DFT results

Task: estimate the PBEsol result for SrCaMo2O8 (I-4).
Answer: shear modulus (Hill average) 35.18 GPa, Young's modulus (Hill average) 91.52 GPa, highest zone-centre vibration of the computed cell 868.9 cm⁻¹, energy of mixing from SrMoO4 and CaMoO4 in the I41/a structure 7.330 meV/atom, Poisson's ratio (Hill average) 0.301 and longitudinal speed of sound in a polycrystal 5.198 km/s

Q: What does HSE06 give for Ba2Mn2AlIn5 (I4/mmm) (remark: not the ground state; doubtful)?
A: The shear modulus (Hill average) is 21.65 GPa, the Young's modulus (Hill average) is 48.04 GPa, the highest zone-centre vibration of the computed cell is 346.6 cm⁻¹, the energy of mixing from BaMnAl3 and BaMnIn3 in the Pm-3m structure is 0.782 meV/atom, the Poisson's ratio (Hill average) is 0.109 and the longitudinal speed of sound in a polycrystal is 2.898 km/s.

Task: estimate the MACE-MPA-0 (machine-learned potential) result for Ca9Te2SeC9 (P-62m).
Answer: shear modulus (Hill average) 30.72 GPa, Young's modulus (Hill average) 79.61 GPa, highest zone-centre vibration of the computed cell 1576 cm⁻¹, energy of mixing from Ca3SeC3 and Ca3TeC3 in the P-6m2 structure 1.248 meV/atom, Poisson's ratio (Hill average) 0.296 and longitudinal speed of sound in a polycrystal 5.760 km/s

Q: What does r2SCAN give for VPO5 (P4/nmm)?
A: The shear modulus (Hill average) is 43.75 GPa, the Young's modulus (Hill average) is 108.4 GPa, the elastic constant C11 is 259.2 GPa, the elastic constant C12 is 93.70 GPa, the elastic constant C13 is 30.15 GPa and the elastic constant C33 is 42.87 GPa.

Q: What does PET-OMat-S (machine-learned potential) give for Ni3PdCu8Si4 (Immm)?
A: The shear modulus (Hill average) is 31.59 GPa, the Young's modulus (Hill average) is 88.84 GPa, the highest zone-centre vibration of the computed cell is 293.9 cm⁻¹, the energy of mixing from NiCu2Si and PdCu2Si in the I4/mmm structure is 5.131 meV/atom, the Poisson's ratio (Hill average) is 0.406 and the longitudinal speed of sound in a polycrystal is 5.026 km/s.

Task: estimate the PET-OMat-S+D3(BJ) (machine-learned potential) result for InGa4P4Sb (Imm2).
Answer: shear modulus (Hill average) 38.68 GPa, Young's modulus (Hill average) 97.63 GPa, Poisson's ratio (Hill average) 0.262, Vickers hardness (empirical estimate) 5.841 GPa, longitudinal speed of sound in a polycrystal 5.050 km/s and transverse speed of sound in a polycrystal 2.868 km/s

Task: estimate the PBEsol result for In3AlP2As2 (Fmm2).
Answer: shear modulus (Hill average) 32.25 GPa, Young's modulus (Hill average) 83.08 GPa, Poisson's ratio (Hill average) 0.288, Vickers hardness (empirical estimate) 4.870 GPa, longitudinal speed of sound in a polycrystal 4.762 km/s and transverse speed of sound in a polycrystal 2.598 km/s

Q: What does PET-OMat-S (machine-learned potential) give for Ir12Co2Ni (I4/m)?
A: The shear modulus (Hill average) is 177.8 GPa, the Young's modulus (Hill average) is 444.2 GPa, the elastic constant C11 is 501.6 GPa, the elastic constant C12 is 186.7 GPa, the elastic constant C13 is 204.1 GPa and the elastic constant C33 is 464.0 GPa.